Calculated properties

cubic PdSe [F4̄3m, #216] / SCAN (remark: doubtful: it includes the strain energy of another functional's geometry) / energy per atom referenced to the P42/m structure: 285.0 meV per atom
cubic PtSe [F4̄3m, #216] / SCAN (remark: doubtful: it includes the strain energy of another functional's geometry) / energy per atom referenced to the P42/m structure: 394.5 meV per atom